In2SnTe(111) surface [No. 122]; DFT (r2SCAN); E_surf 0.46 J/m^2
Ti3Mo3B4(122) surface [No. 38]; DFT (r2SCAN); E_surf 3.06 J/m^2
SrGeTeO6 [P312], (10-12) surface; DFT (PBEsol) (remark: may be polar); E_surf 0.99 J/m^2
Rh2TaGa [Fm-3m], (331) surface; DFT (PBEsol); E_surf 1.78 J/m^2